We ran r²SCAN+D3(BJ)-ATM on cubic FrRbTiCl6 (F-43m) and found that its lowest optical phonon frequency at Γ (imaginary shown as negative) is 49.20 cm-1, its average electronic part of the relative permittivity is 3.122, its static refractive index n(0) averaged over directions is 1.767 and its birefringence Δn (ne − no) is 0.000.

We ran GGA-PBEsol on trigonal Ga2AlNSb2 (P3m1) and found that its N(E) within ~0.2 eV of EF is 0.244 states/eV per atom.